Computed values

- Th diffusion along the coincidence interface of Ir(111) with bcc Ta(110), matched at 6:5 surface cells, rotated by 19.5°, Ta strained by 0.8% and -1.3%: GGA-PBEsol (remark: the same calculation in r2SCAN missed its lab check; an idealized interface) ΔE_sub of Th relative to the most stable Th state there 0.00 eV, energy of the Th_Ir–V_Ir pair relative to the most stable Th state there 0.15 eV